formula & symmetry & theory & result \\
\hline
RbK₂GdF₆ & #12 & DFT (r2SCAN) & site-resolved magnetic moment (Gd) 6.84 Bohr magnetons \\
CaPd2AsP & I4mm & DFT (r2SCAN) & average Bader volume per Ca atom 13.4 Å³; average Bader volume per Pd atom 18.4 Å³; average Bader volume per As atom 20.7 Å³; average Bader volume per P atom 17.9 Å³ \\
Ba$_3$Pd$_2$O$_7$ & I4/mmm & DFT (r2SCAN) & absorption cross section per unit volume of a small sphere in water from 400 to 700 nm 23 μm²/μm³; absorption cross section per unit volume of a small sphere in water from 700 to 1350 nm 17 μm²/μm³ \\
RbLiTiO3 & Cmcm & DFT (r2SCAN) & energy above the convex hull 25 meV atom⁻¹; atomization energy per atom 5.31 eV atom⁻¹; volumetric mass density 3.95 g/cm3 \\